Compound, Symmetry, System, Functional, Remark, Result
Pb5SSe2Te2, R3m, -, vdW-DF-C09, -, mean electron mass 0.12 electron masses
InAlN2, P3m1, "neutral N interstitial, 36-atom cell, from the pure elements", DFT-LDA, doubtful: it includes the strain energy of another functional's geometry, defect formation energy 2.30 eV
O3-NaO2Sc (11-20), -, 6.3 Å film, DFT (PBEsol), -, calculated smallest direct gap 3.142 eV
cubic CeOs4P12, Im-3, "Ge_P defect, 1 in 24", DFT-LDA, -, lattice constant a 8.053 Å; mean distance from the doped site to its 4 nearest neighbours 2.413 Å; change in volume per atom 0.673 %
hexagonal IrMn3 (0001), P63/mmc, 8.1 Å film, PBE+rVV10L, doubtful, density of states within about 0.2 eV of the Fermi level 1.229 states/eV per atom
Sb2Te3, Immm, "(010) surface, 9.4 Å film", DFT-LDA, doubtful, density of states within about 0.2 eV of the Fermi level 0.462 states/eV per atom
B2 MoTa, -, -, r²SCAN+rVV10, doubtful: it includes the strain energy of another functional's geometry, energy of mixing from Mo and Ta in the Im-3m structure -197.9 meV/atom
LiAlBr4, Cmmm, "(100) surface, 16.8 Å film", SCAN, -, electron affinity 5.19 eV